Crystal  Case  Functional  Remark  Result
fluorinated monoclinic HfO2(-111) surface (18.3 F/nm²)  surface F atom (bonded to Hf, and to Al of the adsorbate; 0.1 Å above the adsorbate-free surface's top heavy atom) beside intact adsorbed AlEt3, coverage 0.76 per nm²  r²SCAN on r²SCAN+rVV10 geometries  the surface is metastable, as it has a lower form; partly dissociated, with a bond stretched by over 18%; a bond of the surface opens  Bader charge on F in the ground state -0.82 e; q_Bader(F) with the core hole (hole charge included) -0.04 e
α-cristobalite SiO2(101) with 4.9 single silanols per nm²  reaction La-O-H* + Zr(NMe2)4 → La-O-Zr(NMe2)3* + HNMe2 (next cycle's ligand exchange; following O-H* + LaCp3 → O-La(C5H5)2* + CpH and then O-La(C5H5)2* + H2O → O-La(C5H5)(OH)* + CpH and then O-La(C5H5)(OH)* + H2O → O-La(OH)2* + CpH; the grafted La is bonded to two O and two OH of the surface), 1.63 nm² cell  r²SCAN+rVV10  the starting surface has a lower form; charges from the smooth valence density  q_Bader(reacting O) at the TS -1.32 e; q_Bader(reacting H) at the TS 0.59 e; q_Bader(reacting Zr) at the TS 2.41 e; q_Bader(reacting N) at the TS -1.28 e